Calculated properties

formula, symmetry, method, result
ZnCu2Ti2, I4/mmm, DFT (r2SCAN), quadrupole coupling size (Cu) 13.8 MHz; highest NQR line (Cu) 6.92 MHz; field gradient Vzz (Zn) -2.36 ×10²¹ V/m²; field gradient's asymmetry (Zn) 0.00; quadrupole coupling size (Zn) 6.96 MHz; highest NQR line (Zn) 2.09 MHz
Rh3BSb, P-1, DFT (r2SCAN), quadrupole coupling size (Sb) 179 MHz; highest NQR line (Sb) 53.1 MHz
ScZr2Se, Cmcm, DFT (r2SCAN), quadrupole coupling size (Zr) 11.7 MHz; highest NQR line (Zr) 3.31 MHz; field gradient Vzz (Se) -8.27 ×10²¹ V/m²; field gradient's asymmetry (Se) 0.16
ScZrAs, P4/nmm, DFT (r2SCAN), quadrupole coupling size (Zr) 3.80 MHz; highest NQR line (Zr) 1.14 MHz; field gradient Vzz (As) -2.32 ×10²¹ V/m²; field gradient's asymmetry (As) 0.00; quadrupole coupling size (As) 17.5 MHz; highest NQR line (As) 8.73 MHz
PbFCl-type CaHBr, -, r2SCAN+rVV10, quadrupole coupling size (H) 0.0005 MHz; highest NQR line (H) 0.0003 MHz; field gradient Vzz (Br) -3.89 ×10²¹ V/m²; field gradient's asymmetry (Br) 0.00; quadrupole coupling size (Br) 29.0 MHz; highest NQR line (Br) 14.5 MHz
In4Pd4Mg5, I4/m, DFT (r2SCAN), quadrupole coupling size (In) 309 MHz; highest NQR line (In) 51.1 MHz
Mg2Ag3Ga, Cmmm, DFT (r2SCAN), quadrupole coupling size (Ga) 16.6 MHz; highest NQR line (Ga) 8.34 MHz
OsCa2IO6, C2/m, DFT (r2SCAN), quadrupole coupling size (I) 2740 MHz; highest NQR line (I) 820 MHz
InCu2Te2S, Cc, r2SCAN+rVV10, quadrupole coupling size (S) 8.37 MHz; highest NQR line (S) 4.20 MHz
MoBr2Cl2, C2/m, r2SCAN+U+rVV10, quadrupole coupling size (Cl) 20.9 MHz; highest NQR line (Cl) 11.4 MHz
Bi3Ba8AsBr4, R-3m, r2SCAN+rVV10, quadrupole coupling size (As) 28.5 MHz; highest NQR line (As) 14.2 MHz
Pt9TiMg2, P4/mmm, DFT (r2SCAN), quadrupole coupling size (Ti) 2.06 MHz; highest NQR line (Ti) 0.442 MHz
Ra2HOAt, C2/m, r2SCAN+rVV10, quadrupole coupling size (H) 0.0050 MHz; highest NQR line (H) 0.0045 MHz; field gradient Vzz (At) -10.6 ×10²¹ V/m²; field gradient's asymmetry (At) 0.67
Au3Cu2V, P4/mmm, DFT (r2SCAN), quadrupole coupling size (Cu) 3.36 MHz; highest NQR line (Cu) 1.68 MHz
C14H28CoNa2O20, P-1, r2SCAN+U+rVV10, quadrupole coupling size (Co) 103 MHz; highest NQR line (Co) 20.6 MHz
NiPtGa, P63/mmc, DFT (r2SCAN), quadrupole coupling size (Ga) 30.5 MHz; highest NQR line (Ga) 15.2 MHz
NpSr2Na2O6, C2/m, r2SCAN+U, quadrupole coupling size (Sr) 55.6 MHz; highest NQR line (Sr) 9.22 MHz
AuCuGe, P4/nmm, DFT (r2SCAN), quadrupole coupling size (Ge) 21.1 MHz; highest NQR line (Ge) 3.51 MHz
RuMg3La, P2_1/m, DFT (r2SCAN), quadrupole coupling size (Ru) 169 MHz; highest NQR line (Ru) 50.3 MHz
Y4Te3Se2S2, C2/m, r2SCAN+rVV10, quadrupole coupling size (S) 0.526 MHz; highest NQR line (S) 0.288 MHz
Sc2MnMgO6, R-3, r2SCAN+U, quadrupole coupling size (Mn) 8.44 MHz; highest NQR line (Mn) 2.53 MHz; field gradient Vzz (Sc) 6.23 ×10²¹ V/m²; field gradient's asymmetry (Sc) 0.00; quadrupole coupling size (Sc) 33.1 MHz; highest NQR line (Sc) 7.10 MHz
TcBaO4Cl, C2/m, DFT (r2SCAN), quadrupole coupling size (Tc) 8.69 MHz; highest NQR line (Tc) 1.43 MHz; field gradient Vzz (Cl) 1.28 ×10²¹ V/m²; field gradient's asymmetry (Cl) 0.90; quadrupole coupling size (Cl) 2.52 MHz; highest NQR line (Cl) 1.42 MHz
CoZrLa, P4/nmm, DFT (r2SCAN), quadrupole coupling size (Zr) 24.1 MHz; highest NQR line (Zr) 7.24 MHz; field gradient Vzz (Co) 4.17 ×10²¹ V/m²; field gradient's asymmetry (Co) 0.00; quadrupole coupling size (Co) 42.4 MHz; highest NQR line (Co) 9.08 MHz
RuFeYGe2, I-4m2, DFT (r2SCAN), quadrupole coupling size (Ru) 4.22 MHz; highest NQR line (Ru) 1.22 MHz; field gradient Vzz (Ge) 5.79 ×10²¹ V/m²; field gradient's asymmetry (Ge) 0.16; quadrupole coupling size (Ge) 27.5 MHz; highest NQR line (Ge) 4.57 MHz